Computed values

r2SCAN run on CdLi2SiS4 (230) surface (space group Pmn2_1) finished: surface energy = 0.4 J/m2